Computed values

MnFe2Ni9 (P4/mmm), +3% biaxial strain in the (110) plane | PBEsol | total magnetic moment per atom 1.21 Bohr magnetons per atom
Co3Fe (C2/m), +2.4% biaxial strain in the (001) plane, other dimensions held | PBEsol | total magnetic moment per atom 1.86 Bohr magnetons per atom
cubic NiCoSi (F-43m) | WC | total magnetic moment per atom 0.40 Bohr magnetons per atom
K2NiFeF7 (Imma) | PBE+U | total magnetic moment per atom 0.27 Bohr magnetons per atom